tetragonal RuSc₂ [I4/mcm]; DFT-PBE; density: 5.29 g/cm³; cohesive energy: 5.43 eV/atom; states at Fermi level: 0.66 per eV per atom
CsYCu2P2 [P-3m1]; BEEF-vdW; magnetic moment: 0.00 μB/atom
orthorhombic CsAsO₂ [Pbcm], Ge atom occupying an As lattice site; the study of a defect (r²SCAN, along one configuration coordinate); defect's Huang-Rhys factor: 21.1
orthorhombic CuAcSe₂ [Pnma]; DFT-r2SCAN; formation energy: -1.56 eV/atom
tetragonal TiBaRa₂O₅ [P4mm], (110) surface plane, another termination; DFT-r2SCAN (remark: may be polar); surface energy: 1.43 J/m2
cubic AgS [Fm3̄m]; DFT-r2SCAN; magnetic moment: 0.00 μB/atom
BaReRuP2 [I-4m2]; DFT-PBE; density: 7.93 g/cm³; cohesive energy: 5.42 eV/atom; states at Fermi level: 0.52 per eV per atom
trigonal RuRe₃ZrCe [P3̄m1]; DFT-PBE; volume: 18.1 Å³/atom